## Sn2Ge2SSe3 (Pm)
rev-vdW-DF2 results
hole conductivity effective mass (directional harmonic mean): 0.257 m_0

## CdGePAs (R3m), Si substituting for As, 1 in 7
LDA results
density of states within about 0.4 eV of the Fermi energy: 0.360 states/eV per atom

## GeSb2Se2Te2 (R3m)
rev-vdW-DF2 results
heat of formation: -0.17 eV per atom

## GeSi5 (P2/m, No. 10), substitutional Al on the Ge site (AlGe), 1 in 4
AM05 results
calculated max. energy gap near EF: 0.287 eV
calculated energy gap between occupied and unoccupied states: 0.000 eV

## Eu2GaAl3 (R-3m, No. 166), neutral antisite Ga on the Al sublattice (GaAl), 24-atom cell, from the pure elements
PET-OMat-S (machine-learned potential) results
ΔEf: -0.16 eV

## pyrite-type tin dioxide (Pa-3, No. 205)
GGA-PBE results
a: 5.170 Å

## (11-20) CoPd surface (R-3m, No. 166), 8.0 Å film
LDA results
vacuum work function: 4.68 eV

## Bi, (11-20) film, about 9 Å thick, with Ge for the outermost Bi
PBE+SOC results
calculated Eg: 0.00 eV

## 1T-SnSSe, nanosheet, 3 layers
HSE results
remark: doubtful
electron affinity (EA): 4.88 eV

## rooseveltite (bismuth arsenate), neutral O-site vacancy (VO) (site 3 of 4), 24-atom cell
r²SCAN results
average outward displacement of the defect's nearest neighbors: -0.223 Å
largest displacement of a host atom: 0.236 Å

## (10-10) Zr2NbN3 surface (P-3m1, No. 164), 11.0 Å film
GGA-PBEsol results
density of states within about 0.2 eV of the Fermi energy: 0.455 states/eV per atom

## NbSeTe (P-3m1), sheet, 2 layers
rev-vdW-DF2 results
calculated Eg: 0.00 eV